- BaCrSi2O6 in P4/mmm, No. 123, element: Cr: PBEsol+U+V average linear-response Hubbard U 6.80 eV, mean linear-response V (metal–ligand) 1.10 eV, d-state share of the valence band edge calculated with PBEsol+U+V 24 %
- Li2MnSnO4 in P2/c, No. 13: r2SCAN+U ρ_calc 5.04 g/cc, signed distance to the hull of all other phases (positive above) 22 meV/atom
- MgIr in Pm-3m: GGA-PBE compression modulus 144 GPa
- half-Heusler VCoSb: r2SCAN meta-GGA ρ_calc 7.84 g/cc, signed distance to the hull of all other phases (positive above) 53 meV/atom, E_coh 4.16 eV per atom, DOS at the Fermi level 0.96 per eV per atom
- RbTiTe2 in R3m, No. 160: r2SCAN meta-GGA (remark: the magnetic order is undecided) maximum magnetic moment on an individual atom 0.93 μ_B, saturation magnetisation μ_0M_s 0.00 T
- CrO3 in R3, No. 146: HSE06 hybrid DFT calculated minimum direct band gap 2.58 eV [lab value: CrO3 (Ama2): band gap 2.0 eV]
- RbAu in P63/mmc, No. 194: HSEsol ρ_calc 6.49 g/cc [lab value: RbAu (CsCl type, Pm-3m): density 6.78 g/cm³]
- K2Na2SiSe4 in Ibam: r2SCAN+rVV10 ρ_calc 2.92 g/cc, E_coh 3.36 eV per atom
- ReFeAl2 in P4/nmm: r2SCAN meta-GGA compression modulus 171 GPa
- CsSiBS4 in I-4, No. 82: r2SCAN meta-GGA calculated bandgap energy 3.45 eV
- ZnMn2F6 in Pbcn, No. 60: r2SCAN meta-GGA V/N 12.3 A^3/atom
- ThNCl in P4/nmm: r2SCAN meta-GGA ρ_calc 7.97 g/cc, signed distance to the hull of all other phases (positive above) -315 meV/atom, E_coh 6.43 eV per atom
- Y2ScH3Te3 in P-6m2, No. 187: G0W0@r2SCAN lowest direct r2SCAN+G0W0 bandgap 2.11 eV, difference between the direct and fundamental band gaps (G0W0 from r2SCAN) 0.00 eV
- MnAs2O7 in P21: r2SCAN+U (remark: the magnetic order is undecided) magnetization M 0.00 Bohr magnetons per atom
- Sm5CuBi3 in P-62m: PBEsol with Hubbard-I f levels DFT+Hubbard-I bandgap, when zero or bounded by a 4f state 0.0 eV
- MgHfPt2Sb2 in I-42d: optB86b-vdW ΔE_f -0.82 eV per atom
- Mg3Ni2In12 in I4/mmm, No. 139: r2SCAN meta-GGA ΔE_f -0.06 eV per atom
- NbCuBe4 in Cmmm, No. 65: r2SCAN meta-GGA ΔE_f -0.17 eV per atom
- Ag5Mn4O10 in P1, No. 1: r2SCAN+U V/N 12.3 A^3/atom
- LaEu2Pd4As4 in Pmmm, No. 47: the free ion's multiplets effective magnetic moment of the free f ion at 300 K 7.9 μ_B
- Ca2MnWO6 in P21/c: r2SCAN+U ΔE_f -2.79 eV per atom
- CuFe2O2F4 in P42/mnm, No. 136: r2SCAN+rVV10 largest altermagnetic splitting between spin-up and spin-down bands 0.46 eV, mean altermagnetic band splitting 0.059 eV, stabilization energy of the best altermagnetic state over the best non-altermagnetic state 20.5 meV per magnetic atom
- CsLiTe in P4/nmm, No. 129: r2SCAN meta-GGA magnetization M 0.00 Bohr magnetons per atom
- Sr2Cu3O4Cl2 in I4/mmm: r2SCAN meta-GGA ρ_calc 4.39 g/cc, signed distance to the hull of all other phases (positive above) 23 meV/atom, E_coh 4.43 eV per atom
- SiO2 in R-3: r2SCAN meta-GGA shear modulus of elasticity 12 GPa, tensile modulus 27 GPa [lab value: SiO2 (amorphous, fused quartz): shear modulus 31 GPa (293 K), Young's modulus 73 GPa]
- Ni2Os(CN)6 in P-31m, No. 162: GGA-PBEsol ΔE_f 0.41 eV per atom
- HfW4Re3Os2 in P4/mmm, No. 123: r2SCAN meta-GGA ρ_calc 19.69 g/cc, signed distance to the hull of all other phases (positive above) 192 meV/atom, E_coh 7.71 eV per atom, DOS at the Fermi level 0.85 per eV per atom
- Y5Mg9Ga4 in Amm2, No. 38: r2SCAN meta-GGA ρ_calc 3.71 g/cc, signed distance to the hull of all other phases (positive above) 71 meV/atom, E_coh 2.97 eV per atom, DOS at the Fermi level 0.48 per eV per atom
- B2 LaMg in Pm-3m, no spin: r2SCAN meta-GGA shear modulus of elasticity 21 GPa, tensile modulus 53 GPa
- RbPbCl3 in Cmcm, No. 63: r2SCAN+rVV10 ΔE_f -1.76 eV per atom
- Ca2MnO3 in Fddd, No. 70: r2SCAN+U magnetization M 0.00 Bohr magnetons per atom
- Mg2BN2F in Imm2, No. 44: r2SCAN meta-GGA compression modulus 72 GPa